{"compound": "triclinic iron cobalt phosphide Fe5CoP2", "space_group": "No. 1", "method": "r2SCAN", "largest atomic moment [μB]": 2.77, "magnetisation [T]": 1.66, "size of the spin polarisation at Fermi level [%]": 52, "lead of parallel spins over the best other order [meV per magnetic atom]": 26.9}